Simulation summary

We ran DFT (PBEsol) on Sc-doped zinc-blende AlN (20.8% of cations replaced) (stress-free, one quasi-random Al38Sc10N48 cell) and found that its a-axis lattice constant is 4.474 angstrom.

When the reaction CH3CHCH* → CH2CHCH* + H* on Ni/Si-terminated NiSi(111) is calculated with harmonic transition-state theory on r2SCAN+rVV10//rev-vdW-DF2 (remark: the same calculation in rev-vdW-DF2 missed its lab check on barriers), the log10 of the forward rate coefficient in s⁻¹ at 200 °C is -1.9, the log10 of the forward rate coefficient in s⁻¹ at 300 °C is 0.6, the log10 of the forward rate coefficient in s⁻¹ at 400 °C is 2.4 and the common logarithm of the rate constant of the back reaction in s⁻¹ per site, at 300 °C and unit coverages is -0.1.

When rutile TiO2 with 2 Al_Ti and 1 V_O per 12-f.u. cell (lowest arrangement found, stress-free, space group Pm, the ideal rutile cell's axes a ≤ b, single domain at 0 K and fixed strain) is calculated with DFT-LDA (remark: the same calculation in r2SCAN+rVV10 missed its lab check; a very soft mode makes the permittivity uncertain along one axis; the cell is polar, so this may be a frozen ferroelectric's response; undoped rutile TiO2 comes out much too soft), the smallest principal value of the zero-frequency dielectric tensor is 58.2, the median eigenvalue of the static permittivity tensor ε_s is 86.6 and the largest principal static dielectric constant is 438.

We ran PBE0-D3(BJ)//ωB97X-D3(BJ) on the gas-phase ion-pair formation e⁻ + BMe2Cl → BMeCl⁺ + CH3⁻ + e⁻ (remark: not checked against measurements) and found that its minimum energy thermochemically required for the reaction at 0 K is 11.19 eV.

When RuCpEt(CO)2 adsorbed on Si(100)-(2×1), with one OH and one H on each dimer, and every OH on the same side of the row (coverage 0.85 per nm², intact) is calculated with r2SCAN+rVV10, the energy cost of deforming the surface to its adsorbed geometry is 0.11 eV, the deformation energy of the adsorbate is 0.00 eV, the interaction term of the adsorption energy, with adsorbate and surface in their deformed geometries is -0.75 eV and the non-local van der Waals contribution to the adsorption energy is -0.41 eV.

We ran r2SCAN + T-matrix and Boltzmann transport on hafnium-site niobium (Nb_{Hf}) in monoclinic hafnium oxide (charge +1, no free-carrier scattering, 1e20 defects/cm³, axes a < b < c) (remark: this method missed its lab check on dopants that give free carriers; the defect's scattering is probably a little low; the host's anharmonic force constants fit less well than usual) and found that its lattice thermal conductivity along the a axis at 300 K is 12.6 W/(m·K), its lattice thermal conductivity along the b axis at 300 K is 14.0 W/(m·K) and its lattice contribution to the thermal conductivity normal to both the a and b axes at 300 K is 10.7 W/(m·K).

We ran rev-vdW-DF2 on the reaction cyclo[CCHCHCHCHCH]* → cyclo[CCCHCHCHCH]* + H* on Ru(0001) (remark: not checked against measurements) and found that its reaction energy with each species adsorbed separately is 0.42 eV.

We ran rev-vdW-DF2 on solid Rh(cod)(C5H5) (molecular crystal, space group P21/c, 4 formula units per primitive cell, hypothetical packing copied from the Co analogue) (remark: this method missed its lab check on differences between like compounds; melting and decomposition are ignored; this method overstates metal-organics' vapor pressures, on average over tenfold; a very soft mode may overstate the entropy and pressure; this functional's sublimation energies depend on the pseudopotentials) and found that its log10 of the vapor pressure in Pa at 25 °C is -1.3, its log10 of the vapor pressure in Pa at 50 °C is 0.1, its log10 of the vapor pressure in Pa at 100 °C is 2.2, its log10 of the vapor pressure in Pa at 150 °C is 3.7 and its solid–vapour equilibrium temperature at 1 Torr is 372 K.